First-principles data

| Crystal | Symmetry | Method | Result |
|---|---|---|---|
| C₁₂H₁₈Fe₃N₄O₁₈ | P-1 | r²SCAN+U+rVV10 | magnetization M 0.07 μB per atom |
| SrSn₃S₄ | Pm | r²SCAN+rVV10 | b-axis hole effective mass 0.21 m0; effective mass of holes at 7° to the a-axis 0.26 m0; m* of holes at 7° from the normal to (001) 2.8 m0 |
| La₄GaSe₃ | Pm-3m | r²SCAN+rVV10 | ε1 at 633 nm -0.21; imaginary part of the dielectric function at 633 nm 7.9 |
| K₂Li₄SbP | Pmm2 | r2SCAN | first-neighbor distance r(Li–Li) 2.49 angstrom; distance between the nearest lithium and phosphorus atoms 2.51 angstrom; distance between the nearest lithium and antimony atoms 2.75 angstrom; distance between the nearest potassium and lithium atoms 3.33 angstrom |
| BaLaCu₂O₅ | P4/mmm | HSE06 | computed smallest direct gap 1.57 eV |
| V11Fe | Immm | r2SCAN | volume scaling exponent of the magnetic moment 12.1; inverse volume compressibility 144 GPa |
| LaInTe₂ | R-3m | r²SCAN+rVV10 | shear modulus of elasticity 18.0 GPa; E 45.1 GPa; Poisson's ratio (μ) 0.25; volumetric mass density 5.79 g/cm³; inverse volume compressibility 30.4 GPa; universal anisotropy 1.9 |
| ErPd₂Ge | Pnma | r2SCAN | shear modulus of elasticity 48.1 GPa; E 129 GPa; Poisson's ratio (μ) 0.34; volumetric mass density 10.5 g/cm³; inverse volume compressibility 131 GPa; universal anisotropy 0.18 |